Computed values

Compound & Space group & System & Functional & Remark & Result \\
\hline
hafnium indium carbide MAX phase & - & - & r2SCAN+SOC & - & DOS within ~0.2 eV of E$_{F}$ 0.233 states/eV per atom \\
T′-lanthanum copper oxide & I4/mmm, tetragonal & - & DFT (PBE) & doubtful & DOS within ~0.2 eV of E$_{F}$ 0.125 states/eV per atom \\
Ag$_{2}$Au$_{3}$Sn & C2/m, monoclinic & - & DFT (PBEsol) & - & DOS within ~0.2 eV of E$_{F}$ 0.231 states/eV per atom \\
Ge$_{2}$Pt$_{2}$Th & P4/nmm, tetragonal & - & r2SCAN+SOC & - & DOS within ~0.2 eV of E$_{F}$ 0.363 states/eV per atom \\
WMo2 & Fmmm & - & LDA (VWN) & - & DOS within ~0.2 eV of E$_{F}$ 0.584 states/eV per atom; Fermi-surface average of v$_{F}$ 7.338 10⁵ m/s \\
AsMn$_{3}$Ni$_{3}$P$_{2}$ & P$\bar{6}$, hexagonal & - & DFT (PBEsol) & - & DOS within ~0.2 eV of E$_{F}$ 0.627 states/eV per atom; spin polarisation of the electronic states near the Fermi level -58.71 %; largest atomic spin magnetic moment 2.269 μ_B \\
AsGa$_{3}$InN$_{3}$ & P3m1, trigonal & under uniaxial strain of +2.4% in the [0001] direction, other dimensions fixed & MS2 & - & DOS within ~0.2 eV of E$_{F}$ 0.112 states/eV per atom \\
HfMoN2 & P-6m2 & at 3 GPa & LAK & - & DOS within ~0.2 eV of E$_{F}$ 0.218 states/eV per atom; Fermi-surface average of v$_{F}$ 2.070 10⁵ m/s \\